Calculated properties

Crystal & Symmetry & Theory & Result \\
\hline
WAl$_5$ & P6$_3$22 & r²SCAN & volume 15.1 Å³/atom \\
AlB2-type YbSi$_2$ & - & isotropic Eliashberg theory in PBEsol & superconducting temperature by isotropic Eliashberg theory 0.0 K \\
KIr$_2$As$_2$ & I4/mmm & anisotropic Eliashberg theory in PBEsol & superconducting temperature by anisotropic Eliashberg theory 0.0 K \\
TeBr$_2$Cl$_2$ & P2/c & an independent-particle absorption spectrum (r2SCAN+rVV10, shifted to HSE06's gap) & birefringence at 589 nm 0.406; refractive index at 589 nm 2.49; computed height of the onset of absorption above the band gap 0.03 eV \\